compound	case	method	remark	¹⁷O quadrupolar coupling constant C_Q [MHz]	quadrupole asymmetry parameter η
amorphous form of InGaZnO4	O atom (bonded to 1 In, 1 Ga and 2 Zn at 1.95 to 2.17 Å), defect-free quenched configuration #7	r2SCAN meta-GGA	such values missed their lab check; a learned potential made the glass	1.78	0.67